Calculated properties

bare amorphous InGaZnO4, Si atom (in C6H16NSi; bonded to 2 H and N, and to O of the surface) of reacted SiH3(NiPr2) (split into C6H16NSi (on Ga and O) and H (on Zn)), coverage 0.86 per nm² by HSE06 ΔSCF on r2SCAN+rVV10 geometries (remark: not checked against measurements; one small patch, and a learned potential made the glass; other products may be lower) => ΔBE(Si 2p3/2) vs. Si bonded to 3 H and N in SiH₃(NiPr₂)(g) 1.26 eV
trimethylsilylated α-cristobalite SiO₂(101) (2.4 OSiMe3/nm², 2.4 OH/nm²), band of the antisymmetric C-H stretch of CH3 bonded to Si (24 modes per cell), supercell cross-section 1.6 nm² by r2SCAN+rVV10 (remark: not checked against measurements; one of several forms of this termination) => IR intensity per cell with the field normal to the surface 40 km/mol